First-principles data

Task: estimate the PET-OMat-S (machine-learned potential) result for Sc2ZrNiCu2Al3 (Amm2).
Answer: Hill-averaged shear modulus G_H 36.79 GPa, VRH Young's modulus 98.72 GPa, polycrystalline Poisson's ratio ν (Hill average) 0.342, longitudinal sound velocity v_l (polycrystalline) 5.524 km/s, transverse wave speed c_T in a polycrystalline solid 2.708 km/s and Debye temperature Θ_D from the average sound velocity 355.9 K

Task: estimate the r²SCAN+rVV10 result for a neutral Sr antisite on the K site (Sr_K) in rhombohedral Cr2SrK2O8 (R-3m, rhombohedral) (supercell size: 26 atoms) (remark: doubtful: the cell's symmetry or starting geometry may have kept it from a lower structure).
Answer: total spin moment per cell 1 Bohr magnetons and largest single-site spin moment (m_max) 0.450 Bohr magnetons

Q: What does DFT-HSE06 give for tetragonal Al4InN4As (I-4, tetragonal)?
A: The m_h* (harmonic average over directions) is 1.903 mₑ.

Task: estimate the TM result for the (110) surface of CuAlGe (F-43m) (10.1 Å film).
Answer: density of states within about 0.2 eV of the Fermi energy 0.361 states/eV per atom

Q: What does optB86b-vdW give for a (100)-oriented tetragonal MnGe2 surface (I4/mcm, tetragonal) (11.7-Å-thick slab)?
A: The WF is 4.69 eV.

Q: What does HSE06+D3(BJ) give for trigonal Sn2VMoS8 (P3m1, trigonal) (remark: doubtful: the average over energy may be far from the value at the Fermi level itself, and can even change the other way)?
A: The spin polarization near E_F is 31.61 %.

Q: What does DFT-r2SCAN give for a neutral Hf vacancy in Hf2RuGe2 (P4/mbm) (30-atom cell)?
A: The average outward displacement of the defect's nearest neighbors is -0.020 Å and the largest atomic shift in the host crystal is 0.255 Å.

In the lab, SrAl4O7 (C2/c) shows an optical gap of 5.11 eV (powder, doped with 15% Dy3+, combustion synthesis, UV absorption).
Task: estimate the DFT-HSE06 result for a Hf dopant on an Al site (Hf_Al) (site 2 of 2) in monoclinic strontium dialuminate (SrAl4O7) (C2/c, monoclinic) (on 1 of 8 sublattice sites).
Answer: computed maximum gap around the Fermi energy 3.663 eV, computed energy separation between the highest filled and lowest empty states 0.826 eV, total spin moment per cell 1 Bohr magnetons and largest single-site spin moment (m_max) 0.106 Bohr magnetons

Task: estimate the AM05 result for an As dopant on a Si site (As_Si) (site 1 of 3) in monoclinic silicon dioxide (SiO2) (C2/m, monoclinic) (on 1 of 12 sublattice sites).
Answer: total spin moment per cell 1 Bohr magnetons and largest single-site spin moment (m_max) 0.327 Bohr magnetons

Q: What does DFT-HSE06 give for a neutral Zn antisite on the La site (Zn_La) (3-fold site) in triclinic ZnAgIrLa2 (P-1, triclinic) (supercell size: 30 atoms)?
A: The density of states within about 0.4 eV of the Fermi energy is 0.518 states/eV per atom.

Q: What does HISS give for a Cu dopant on a Co site (Cu_Co) in tetragonal Al5Co (I4/mcm, tetragonal) (on 1 of 4 sublattice sites)?
A: The density of states within about 0.4 eV of the Fermi energy is 0.237 states/eV per atom.

Q: What does DFT-HSE06 give for a (010)-oriented orthorhombic MoWGe4 surface (Cmmm, orthorhombic) (4.1-Å-thick slab) (remark: doubtful)?
A: The WF is 4.54 eV.